Simulation summary

2H-WSSe, two-dimensional (2D) nanosheet, 4 ML by r²SCAN+D3(BJ) (remark: doubtful) => EA 5.78 eV
ordered MoS0.5Se1.5 [Pmn2_1], two-dimensional (2D) nanosheet, 2 ML by LDA (remark: doubtful) => EA 4.68 eV
MgSiSb2 (0 1 0) [Pna2_1], slab thickness = 13.5 Å by HSE06@PBE => EA 3.92 eV
Bi3SbTe6 [Cm], sheet, 2 layers by HSE06@PBE (remark: doubtful) => EA 4.23 eV
ordered Mg0.25Zn0.75O (11-20) [P3m1], slab thickness = 4.9 Å by PBE+D3 => EA 4.05 eV
α-SnO [P4/nmm], sheet, 1 layer by r²SCAN+D3(BJ) => EA 2.33 eV; vs lab value: SnO (P4/nmm): electron affinity = 3.8 eV (printed film about 4 nm thick, UPS)
anatase TiO2 [I41/amd], (110) surface, 4.0 Å film by PBE+U => EA 3.72 eV; vs lab value: TiO2 (anatase, I41/amd): electron affinity = 4.1 eV (conduction band minimum relative to vacuum)
ordered GaAs0.8Sb0.2 (1 0 0) [Imm2], slab thickness = 8.2 Å by PBEsol => EA 4.00 eV
BaNaP (10-10) [P-62m], slab thickness = 6.8 Å by B3LYP => EA 1.58 eV
SnGeTe2 [Cm], (010) surface, 8.6 Å film by r2SCAN => EA 3.96 eV
NbTaMgO6 (1 0 0) [P4_2nm], slab thickness = 4.8 Å by PBE => EA 4.91 eV
ordered Hf0.5Zr0.5S2 [P2/m], two-dimensional (2D) nanosheet, 2 ML by LDA => EA 5.61 eV
diamond cubic elemental silicon (1 1 0) [Fd-3m], 7.7 Å film with H-terminated surfaces by HSE06 => EA 3.30 eV
Ga2In2PAs3 (11-20) [R3m], slab thickness = 6.1 Å by LDA => EA 5.00 eV
In3Se2S [Cm], two-dimensional (2D) nanosheet, 1L nanosheet by HSE06@PBE => EA 4.15 eV
wurtzite GaP [P63mc], (11-20) surface, 7.8 Å film by MS2 => EA 3.77 eV; vs lab value: GaP (cubic, F-43m): electron affinity = 4 eV
ordered AlP0.5Sb0.5 (11-20) [R3m], slab thickness = 4.1 Å by r2SCAN => EA 3.61 eV
ordered AlAs0.75Sb0.25 (0 1 0) [Cm], slab thickness = 10.3 Å by PBEsol => EA 4.61 eV
ZnSrNF (1 0 0) [P4/nmm], slab thickness = 7.3 Å by HSE06@PBE => EA 3.31 eV
MoSTe [R3m], two-dimensional (2D) nanosheet, 2 ML by HSE06@PBE (remark: doubtful) => EA 2.99 eV
Zr2CaBaO6 (1 0 0) [Imm2], slab thickness = 11.8 Å by PBE (remark: doubtful: the cells may differ in a second way, such as a distortion that only some of them made, so their differences needn't come from the stated change) => EA 1.54 eV
Al2NP (11-20) [R3m], slab thickness = 6.9 Å by r2SCAN => EA 3.73 eV
ordered Hg0.5Zn0.5Se (11-20) [P3m1], slab thickness = 6.2 Å by PBEsol => EA 4.22 eV
TiZrSeS5 [Pm], two-dimensional (2D) nanosheet, 2 ML by HSE06 (remark: doubtful: the run may have ended in a false, metastable or unconverged electronic or spin state) => EA 5.41 eV
GeSiCSn [P3m1], (11-20) surface, 7.5 Å film by PBE => EA 4.40 eV
corundum-type diindium trioxide (0001), slab thickness = 9.8 Å by PBE0@PBE => EA 4.64 eV; vs lab value: In2O3 (Ia-3): electron affinity = 4.5 eV
α-cristobalite SiO2 [P41212], (100) surface, 10.1 Å film by PBEsol => EA 5.20 eV; vs lab value: SiO2 (amorphous): electron affinity = 0.9 eV (300 K, approximate)
KSrCO3F [P-6m2], (11-20) surface, 10.5 Å film by PBE => EA 1.75 eV
Bi2AsSbSe3Te3, two-dimensional (2D) nanosheet by r2SCAN (remark: doubtful) => EA 4.66 eV
ordered Sc0.5Al0.5N (1 1 0) [P4/mmm], slab thickness = 4.3 Å by r2SCAN => EA 2.23 eV
wurtzite InAs [P63mc], (10-10) surface, 7.4 Å film by r2SCAN => EA 4.02 eV; vs lab value: InAs (cubic, F-43m): electron affinity = 4.9 eV
Ga2InPAs2 (1 0 0) [Imm2], slab thickness = 8.1 Å by r2SCAN => EA 3.89 eV